Calculated properties

Task: estimate the transition-state theory on rev-vdW-DF2//r2SCAN+rVV10 (no better than guessing on published processes) result for the initial uptake of dicarbonyl(cyclopentadienyl)(ethyl)ruthenium after the inhibitor aniline (100 Pa; a full layer wherever it stays) on bare Ru(0001) versus amorphous SiO2 with 4.1 OH per nm² (precursor at 10 Pa) (remark: this method missed its lab check on sticking probabilities; first steps on ideal surfaces, not a film's selectivity; one patch of a glass that a learned potential made; the slab has a lower form; this approach missed its lab check on selectivity; uptake on Ru(0001) may be too high; uptake on SiO2 is rough).
Answer: log10 of the uptake rate on Ru(0001) over that on SiO2 (150 °C) 6.7, log10 of the uptake rate on Ru(0001) over that on SiO2 (250 °C) 6.4 and log10 of the uptake rate on Ru(0001) over that on SiO2 (350 °C) 6.2